Within r2SCAN, the Mo6V2Ti(5-1-41) surface (P-31m, trigonal) is found to have a work function Φ of 3.96 eV. Within r2SCAN, the (10-14) surface of HfZrN2 (R-3m) is found to have a work function Φ of 2.10 eV. Within r2SCAN, the (101) surface of PtSnO4 (P2/m) is found to have a work function Φ of 6.25 eV. the ZnSc3O(111) surface (Pm-3m, cubic) was studied in PBEsol, where its work function Φ equals 4.12 eV. the Al2Li6Si(01-11) surface (P-3m1, trigonal) was studied in PBEsol, where its work function Φ equals 3.12 eV. the Sn4As3Se(101) surface (I4/mmm, tetragonal) was studied in PBEsol, where its work function Φ equals 4.45 eV. the NbYB4(11-24) surface (P6/mmm, hexagonal) was studied in r2SCAN, where its work function Φ equals 3.52 eV. The (331) surface of Co (Fm-3m) was studied in r2SCAN, where its work function Φ equals 4.62 eV. Experiment gives Co (fcc, Fm-3m) a work function of 5 eV. Within r2SCAN, the tetragonal tin monophosphide(110) surface is found to have a work function Φ of 4.29 eV. the YGe2Si(041) surface (Cmcm, orthorhombic) was studied in r2SCAN+rVV10, where its work function Φ equals 4.36 eV. Within r2SCAN, the RuTiSi(112) surface (Pnma, orthorhombic) is found to have a work function Φ of 4.49 eV. Within r2SCAN, the Bi2Sn2Ba(0001) surface (R-3m, rhombohedral) is found to have a work function Φ of 3.91 eV.